First-principles data

Within LAK on r2SCAN geometries, Ge-doped BAs (F-43m, 5.7×10²⁰ cm⁻³, 1.56% of As sites substituted) (regularly spaced neutral dopants, constrained to the pristine r2SCAN cell, no SO coupling) (remark: not checked against measurements) is found to have a rigid-band Fermi energy measured downward from the valence band edge of the dopant-free host at matched hole density of 0.249 eV and a DOS(EF) of the pristine host under equivalent rigid-band hole doping of 3.6e+21 per eV per cm³.